First-principles data

According to PBE, tantalum incorporated on the iridium sublattice (site 1 of 2) in WIr3O8 [Immm, no. 71] (1 in 6) has an energy of substitution of -5.85 eV. According to r2SCAN, fluorine incorporated on the nitrogen sublattice (next to 3 Ti and 3 Zr) in Zr2Ti2CN3 [R-3m, no. 166] (1 in 12) has an energy of substitution of -0.35 eV. According to r2SCAN, lanthanum incorporated on the yttrium sublattice in YScAuGa [P-43m, no. 215] (1 in 8) (remark: doubtful: it includes the strain energy of another functional's geometry) has an energy of substitution of 0.40 eV. At the LDA level, fluorine incorporated on the oxygen sublattice (site 1 of 3) in GeSi3O8 [C2/m, no. 12] (1 in 24) (remark: doubtful: it includes the strain energy of another functional's geometry) shows an energy of substitution of 2.96 eV.